Simulation summary

## In6Te2Se3S (space group Cm), -3% biaxial strain in the (010) plane
PBE+D3(BJ) results
calculated Eg^dir: 0.278 eV

## orthorhombic Ag2SO4 (space group Fddd)
DFT-HSE06 results
calculated Eg^dir: 3.214 eV

## CdZnSn2O6 (space group R3)
HSE06@PBE results
calculated Eg^dir: 2.974 eV

## GaAl₂In₃P₃As₃ (space group Cm, #8), uniaxial ε_[001] = -3%, ε⊥ = 0
HSE06@PBE results
calculated Eg^dir: 1.913 eV